Calculated properties

Rh (space group Fm-3m, No. 225), brittle cleavage along a (111) sheet of Cd solutes occupying Rh lattice sites, Cd areal density 4.0 nm⁻², i.e. 1 per 4 in-plane primitive cells, uncharged cell, interlayer spacing 2.19 Å at the cut; r2SCAN+rVV10 on r2SCAN geometries (remark: not checked against measurements; r2SCAN probably overstates the clean faces' magnetism); relaxed cleavage energy (sum over both faces): 4.54 J/m2